PBEsol gives K2Ba2W3O12 (P1) a formation energy from the elements of -2.48 eV/atom.